Calculated properties

With HSE06, we obtain for Cu incorporated on the B sublattice in boron nitride (BN) (No. 216) (charge -1, spin 1/2, about Cs symmetry, nucleus: B with 4 N at 1.51 to 1.59 Å, 2.57 Å from the atom with the most spin, mean of 2 alike) an e²qQ/h for ¹¹B of -0.57 MHz, an EFG asymmetry parameter η of 0.39, a Voronoi spin population of the atom of 0.002 electrons and a local p-channel spin population (PAW-sphere projection) of -0.002 electrons.